Crystal; Symmetry; Theory; Average Cl nearest-neighbor distance [Å]
CaCs₂ICl₃; Immm; HSE06; 2.732